Simulation summary

| formula | system | method | Hirshfeld partial charge on Si at the reaction center of the product [e] |
|---|---|---|---|
| the gas-phase insertion SiH4 + SiH2 → Si2H6 | - | ωB97X-D3(BJ) | 0.20 |
| gas-phase reaction H2O + cyclo[CH2SiH2CH2SiH2] → CH3SiH2CH2SiH2OH | second reactant: a molecular model of a carbosilane ring of two Si; surface modeled: a low-k organosilicate | ωB97X-D3(BJ) | 0.39 |